Simulation summary

La₂Pd₆In (space group P3̄m1, no. 164) was studied in SevenNet-0 (machine-learned potential), where its C44 equals 16.98 GPa, its ν_VRH equals 0.407, its longitudinal wave speed cL in a polycrystal equals 3.553 km s⁻¹, its polycrystalline transverse sound velocity equals 1.404 km s⁻¹ and its ΘD (elastic) equals 172.7 K.
Be3HgS4 (space group P-43m) (on the lattice of Be3HgSe4) was studied in HSE06, where its C44 equals 35.22 GPa, its ν_VRH equals 0.185, its longitudinal wave speed cL in a polycrystal equals 4.845 km s⁻¹, its polycrystalline transverse sound velocity equals 3.012 km s⁻¹ and its ΘD (elastic) equals 365.0 K.
Within PET-MAD-S 1.6 (machine-learned potential), BaZnGa₂Cd (space group I4̄m2, no. 119) is found to have a C44 of 38.05 GPa, a ν_VRH of 0.256, a longitudinal wave speed cL in a polycrystal of 3.633 km s⁻¹, a polycrystalline transverse sound velocity of 2.080 km s⁻¹ and a ΘD (elastic) of 240.4 K.
Rh₄Ru₅ (space group I4/mmm, no. 139) was studied in PET-OMat-S (machine-learned potential), where its C44 equals 221.1 GPa, its ν_VRH equals 0.241, its longitudinal wave speed cL in a polycrystal equals 6.412 km s⁻¹, its polycrystalline transverse sound velocity equals 3.743 km s⁻¹ and its ΘD (elastic) equals 514.2 K.
Rb₂K₂CdP₂ (space group R3̄m, no. 166) was studied in PET-OMat-S (machine-learned potential), where its C44 equals 6.14 GPa, its ν_VRH equals 0.276, its longitudinal wave speed cL in a polycrystal equals 3.058 km s⁻¹, its polycrystalline transverse sound velocity equals 1.701 km s⁻¹ and its ΘD (elastic) equals 166.1 K.
NaTaO₂ (space group R3m, no. 160) was studied in SevenNet-l3i5 (machine-learned potential), where its C44 equals 68.63 GPa, its ν_VRH equals 0.306, its longitudinal wave speed cL in a polycrystal equals 6.177 km s⁻¹, its polycrystalline transverse sound velocity equals 3.264 km s⁻¹ and its ΘD (elastic) equals 486.0 K.
Within r2SCAN, CaMnAs (space group P4/nmm) (at 4.5 GPa) (remark: doubtful) is found to have a C44 of 47.39 GPa, a ν_VRH of 0.227, a longitudinal wave speed cL in a polycrystal of 5.553 km s⁻¹, a polycrystalline transverse sound velocity of 3.300 km s⁻¹ and a ΘD (elastic) of 404.0 K.
Within Stillinger-Weber (force field), Cd2Hg2Se3Te (space group P3m1) is found to have a C44 of 19.52 GPa, a ν_VRH of 0.310, a longitudinal wave speed cL in a polycrystal of 3.319 km s⁻¹, a polycrystalline transverse sound velocity of 1.741 km s⁻¹ and a ΘD (elastic) of 187.9 K.